First-principles data

1. otherwise H-covered Si(001)-2×1, band of the rock of GeH2 bonded to two Ge (mixed with the motion of the slab's own bonds; rock of GeH3 bonded to Ge; one mode per cell) at the reacting site after the step Ge2H6(g) → Ge2H5* + H* (at the two atoms of one dimer (bare Si and bare Ge)), 2.4 nm² cell: DFT (PBEsol) (remark: not checked against measurements; the product may have lower forms; less sure, as it couples to atoms that were held) infrared intensity (per cell, field normal to the surface) 0.7 km/mol
2. bare Mo(110), band of the symmetric Mo-C stretch of CH3 bonded to three Mo (one mode per cell) at the reacting site after the step AlMe3 → AlMe2* + Me*, 1.1 nm² cell: r²SCAN+rVV10 (remark: not checked against measurements; the product may have lower forms) infrared intensity (per cell, field normal to the surface) 0.2 km/mol
3. Ir(111), with a quarter layer of O in fcc hollows (2×2), band of the skeletal bend at CH bonded to two C and Ir (the 2nd highest in wavenumber of 4 such; one mode per cell) at the reacting site after the step RuCp2 → Ru(C5H5)* + C5H5*, simulation cell of 1.0 nm²: rev-vdW-DF2 (remark: not checked against measurements; the product may have lower forms) infrared intensity (per cell, field normal to the surface) 0.1 km/mol
4. α-cristobalite SiO2(101) with 4.9 single silanols per nm², band of the Mo-O stretch of O bonded to Mo (one mode per cell) at the reacting site before the step O-MoOCl3* + H2O → O-MoOCl2(OH)* + HCl (earlier: MoOCl4 binds at O-H and loses Cl as HCl), 1.6 nm² cell: DFT (PBEsol) (remark: not checked against measurements) infrared intensity (per cell, field normal to the surface) 10 km/mol
5. bare ruthenium (0001) substrate, band of the antisymmetric C-H stretch of CH3 bonded to N (the 2nd highest in wavenumber of 3 such; 7 modes per cell) at the reacting site after the step Ta(NMe2)5 → Ta(NMe2)4* + NMe2*, simulation cell of 1.0 nm²: r²SCAN+rVV10 (remark: not checked against measurements; the product may have lower forms) infrared intensity (per cell, field normal to the surface) 30 km/mol
6. (0001) face of beta-Si3N4 carrying 6.0 NH2 sites and 6.0 NH sites per nm², band of the bend of CH bonded to two C and Hf (mixed with the C-C stretch of CH bonded to two C and Hf; the highest in wavenumber of 5 such; 2 modes per cell) at the reacting site after the step N-H* + HfCp(NMe2)3 → N-Hf(C5H5)(NMe2)2* + HNMe2, simulation cell of 1.5 nm²: DFT (PBEsol) (remark: not checked against measurements; the product may have lower forms) infrared intensity (per cell, field normal to the surface) 0.5 km/mol
7. hydroxylated monoclinic HfO2(-111), with 2.3 terminal OH and 2.3 bridging OH per nm², band of the O-H stretch of weakly hydrogen-bonded OH bonded to Al and Hf (one mode per cell) at the reacting site after the step O-H* + AlEt3 → O-AlEt2* + C2H6, 1.3 nm² cell: DFT (PBEsol) (remark: not checked against measurements; the product may have lower forms) infrared intensity (per cell, field normal to the surface) 3.2 km/mol
8. a-InGaZnO4 (6.9 OH/nm²), band of the rock of SiH2 bonded to two O (mixed with the skeletal bend at SiH2 bonded to two O; one mode per cell) at the reacting site after the step O-H* + O-SiH2(NHtBu)* → (O)2SiH2* + tBuNH2 (earlier: SiH2(NHtBu)2 binds at O-H and loses NHtBu as tBuNH2), simulation cell of 1.2 nm²: DFT (PBEsol) (remark: not checked against measurements; one small patch, and a learned potential made the glass; the product may have lower forms; rough, from few k-points) infrared intensity (per cell, summed over both in-plane directions) 130 km/mol
9. hydroxylated α-Al2O3(1-102), with 4.1 terminal OH and 4.1 bridging OH per nm², band of the bend of OH bonded to three Al (the highest in wavenumber of 4 such; 2 modes per cell) at the reacting site after the step O-H* + SiMe3(NMe2) → O-SiMe3* + HNMe2, 1.2 nm² cell: DFT (PBEsol) (remark: not checked against measurements; the product may have lower forms) infrared intensity (per cell, field normal to the surface) 8.8 km/mol
10. otherwise H-covered 3C-SiC(001)-2×1, band of the bend of SiH bonded to two C and Si (the higher in wavenumber of 2 such; one mode per cell) beside the reacting site before the step C2H2(g) → C2H2* (at the two atoms of one dimer (bare Si and bare Si)), simulation cell of 1.5 nm²: DFT (PBEsol) (remark: not checked against measurements; less sure, as it couples to atoms that were held) infrared intensity (per cell, field normal to the surface) 0.0 km/mol